First-principles data

Q: What does r²SCAN+rVV10 give for the etch step (*Ge)(*GeH)2Ge(OH) + HF(g) → (*GeH)2GeF(OH) + *GeH (HF breaking the Ge-Ge back bond) on slab of Ge(110) whose top-layer atoms are each capped with one H (simulation cell of 1.36 nm²) (remark: so low a frequency is only rough)?
A: The lower bound on the imaginary frequency of the transition state is 114 1/cm.

Task: estimate the r²SCAN+rVV10 result for the reaction N-Zr(C5H5)(NMe2)2* + NH3 + NH3 → N-Zr(C5H5)(NH2)(NMe2)* + HNMe2 + NH3 (co-reactant's ligand exchange; following N-H* + ZrCp(NMe2)3 → N-Zr(C5H5)(NMe2)2* + HNMe2; the grafted Zr is bonded to one NH of the surface) on β-Si3N4(0001) with 6.0 NH2 and 6.0 NH per nm² (1.50 nm² cell).
Answer: lower bound on the imaginary frequency of the transition state 550 1/cm

Task: estimate the r²SCAN+rVV10 result for the reaction NH2* + H2S → SH* + NH3 (surface group's replacement) on amorphous Si2N2O with 1.7 NH2, 3.4 OH and 3.4 NH per nm² (in-plane supercell area of 1.18 nm²) (remark: one patch of a glass that a learned potential made; so low a frequency is only rough).
Answer: lower bound on the imaginary frequency of the transition state 108 1/cm

Task: estimate the r²SCAN+rVV10 result for the reaction O-V(NMe2)3* + H2O + H2O → O-V(NMe2)2(OH)* + HNMe2 + H2O (co-reactant's ligand exchange; following O-H* + V(NMe2)4 → O-V(NMe2)3* + HNMe2; the grafted V is bonded to one O of the surface) on α-cristobalite SiO₂(101) surface with a single-silanol density of 4.9 nm⁻² (A = 1.63 nm² per surface cell) (remark: the reference surface isn't in its lowest form; the reference surface relaxed to a lower form).
Answer: lower bound on the imaginary frequency of the transition state 534 1/cm

Q: What does r²SCAN+rVV10 give for the etch step (*Ge)SiH3 + *Ge-H → *Ge + *Ge + SiH4(g) (SiH4 leaving, with a neighbour's H; once the site has reacted with 2 H2) on Si0.5Ge0.5(100)-(2×1), with one H on each dimer atom (at the Si that starts bonded to H at 1.48, H at 1.48, H at 1.49 and Ge at 2.39 Å, whose 2.39 Å bond breaks, 1.22 nm² cell) (remark: one random arrangement of the alloy; so low a frequency is only rough)?
A: The lower bound on the imaginary frequency of the transition state is 175 1/cm.

Task: estimate the r²SCAN+rVV10 result for the etch step CF3I(g) → CF3 (on 1 O) + I (on 2 Ga), with the surface's Ga-O formed, and Ga-O and Ga-O parted (CF3I breaking its C-I bond) on clean β-Ga₂O₃(010) surface (simulation cell of 1.37 nm²) (remark: the surface is metastable, as it has a lower form; so low a frequency is only rough).
Answer: lower bound on the imaginary frequency of the transition state 197 1/cm

Task: estimate the r²SCAN+rVV10 result for the reaction Ti(NMe2)3* → Ti(NMe2)2* + NMe2* (further dissociation; following Ti(NMe2)4 → Ti(NMe2)3* + NMe2*; the grafted Ti is bonded to three O of the surface) on adsorbate-free anatase TiO₂(101) (in-plane supercell area of 1.16 nm²) (remark: so low a frequency is only rough).
Answer: lower bound on the imaginary frequency of the transition state 70 1/cm

Task: estimate the r²SCAN+rVV10 result for the etch step (*As)2(*AsH)GaCl → the surface without it + GaCl(g) (GaCl leaving; once the site has reacted with 1 HCl) on clean GaAs(110) (simulation cell of 1.35 nm²) (remark: a structure isn't fully relaxed; it's only for a move to another site; the saddle may be that of another motion; so low a frequency is only rough).
Answer: lower bound on the imaginary frequency of the transition state 131 1/cm